stillwellite (CeSiBO5) in P31, trigonal by DFT (r2SCAN) -> enthalpy of formation -3.2 eV/atom